formula  space group  method  lattice constant a [Å]  lattice constant c [Å]
SrHfB2C2  P-3m1  r2SCAN  2.965  8.202